Compound	Space group	Case	observed	Theory	Magnetic moment per atom [μ_B/atom]
Al2 Co1 Ni1	P4/mmm, No. 123	applied [100]–[001] shear of +4.5%	-	r2SCAN	0.18
Co1 Te2 Zn1	R3m, No. 160	uniaxially strained by -3% along [1-100]	-	PBE	0.47
Ba2TiVS6	P-3m1	-2% biaxial strain in the (0001) plane	-	PBE	0.03
GdN	Fm-3m	-	saturation moment per atom = 3.3 μB (0 K)	LDA (VWN)	3.50